Simulation summary

Formula & Space group & Method & Largest magnitude of the magnetisation integrated over one Ni-centred atomic sphere [μ_B] \\
\hline
NiMgO2 & I41/amd & HSE06 & 1.68 \\